{"compound": "Cs2O8IBr", "space_group": "I-4m2", "method": "hybrid DFT (HSE06)", "remark": "doubtful: the cell and its end members may not have kept one structure", "formation energy referenced to the I41/amd phases of CsO4Br and CsO4I [meV per atom]": 0.996}